[r2SCAN] regular Si-Si bond with added NH near the interface of SiO2 on Si0.75Ge0.25(001) strained to Si, 1.6 Å into the Si0.75Ge0.25 from interface 1 (remark: one site in one model; shallow levels aren't counted; a lower structure may be missing): q (E_VBM ≤ E_F ≤ E_CBM, Si0.75Ge0.25) = 0.00 e